Calculations on the Sc_Ti point defect 1.3 Å beneath the Al-terminated (110) surface of γ-TiAl (planes indexed using the cell with four atoms) with rev-vdW-DF2 yield a z(Sc) − z(top atoms of clean surface) of -1.14 Å, an off-center displacement of Sc of 0.17 Å, a d_min(Sc–Ti) of 2.85 Å, a d_min(Sc–Al) of 2.86 Å, a partial charge on Sc from Bader analysis of 1.07 e and a largest shift in a host atom's position of 0.15 Å. With rev-vdW-DF2, we obtain for Sc in place of one W atom 2.2 Å below the W(110) surface a z(Sc) − z(top atoms of clean surface) of -2.17 Å, an off-center displacement of Sc of 0.00 Å, a d_min(Sc–W) of 2.77 Å, a partial charge on Sc from Bader analysis of 1.21 e and a largest shift in a host atom's position of 0.09 Å.